With rev-vdW-DF2, we obtain for Cl₂O₄ (P2₁, No. 4) a net spin moment of 0.00 μB/atom.
Calculations on CuO (P6222) with r2SCAN+rVV10 yield a net spin moment of 0.00 μB/atom.